{"formula": "CuF₂O₂Ta", "sg": "Cmcm, No. 63", "xc": "r2SCAN+rVV10", "calculated smallest direct gap [eV]": 0.96}
{"formula": "Ba3Nd2Y2O9", "sg": "R32", "xc": "HSE06", "remark": "4f levels left out", "calculated smallest direct gap [eV]": 4.70}
{"formula": "F₆Hg₃Po", "sg": "P1, No. 1", "xc": "HSE06", "calculated smallest direct gap [eV]": 2.96}
{"formula": "Ba₃Ga₂N₄", "sg": "Pnna, No. 52", "xc": "HSE06", "calculated smallest direct gap [eV]": 2.74}